First-principles data

formula; system; theory; remark; isotropic component of the ¹⁷⁷Hf hyperfine tensor [MHz]; axial hyperfine constant b of hafnium-177 with A∥ = a + 2b [MHz]
monoclinic HfO2; Mo replacing Hf (MoHf), charge +1, spin 1/2, about C1 symmetry, nucleus: Hf with 7 O at 2.04 to 2.28 Å, 3.4 Å from the atom with the most spin; HSE06; "hardly checked against measurements for such a metal; the isotropic part lacks core polarization"; 6.39; 0.62